Calculated properties

bare Si(111), with adatoms and rest atoms (2×2), Cl atom (in Cl3Si; bonded to Si; one of 3 alike) of reacted SiCl4 (split into Cl3Si (on Si) and Cl (on Si)), coverage 0.65 per nm² by r2SCAN+rVV10 (remark: the real surface's full reconstruction is left out; other products may be lower) → r(Cl-Si) 2.05 Å, height relative to the topmost heavy atom of the surface before adsorption 2.0 Å
pristine W(110), Cl atom (bonded to Si) of intact adsorbed SiH2Cl2, coverage 0.88 per nm² by r2SCAN+rVV10 (remark: at best metastable, as a reacted form is lower) → r(Cl-Si) 2.06 Å, height relative to the topmost heavy atom of the surface before adsorption 3.7 Å